First-principles data

tetragonal Ac2ZnO4 [I4/mmm] was studied in LDA, where its mean atomic volume equals 14.3 Å3/atom.

Within PET-MAD-S 1.6+D3(BJ) (machine-learned potential), orthorhombic LiNaK2SSe [Pmm2] is found to have an E_form of -1.41 eV/atom.

Within HSE06, MgAu2Al [Cm] is found to have a computed electronic band gap of 0.00 eV.

orthorhombic MgBa2As2 [Cmc21] was studied in LDA, where its mean atomic volume equals 30.9 Å3/atom.

Rb2CdF2Cl2 [I4/mmm] (at 6 GPa) was studied in PET-MAD-S 1.6+D3(BJ) (machine-learned potential), where its mean atomic volume equals 20.4 Å3/atom.

Within PBEsol, rhombohedral Ga2SbSe [R-3m] is found to have a lowest q = 0 optical phonon frequency ν_opt (minus sign if imaginary) of 76.84 1/cm.

Within HSE06, orthorhombic strontium trisulfide [Aea2] is found to have a mean atomic volume of 25.5 Å3/atom.

tetragonal RhMnCaP2 [I-4m2] was studied in SG4, where its mean atomic volume equals 14.9 Å3/atom.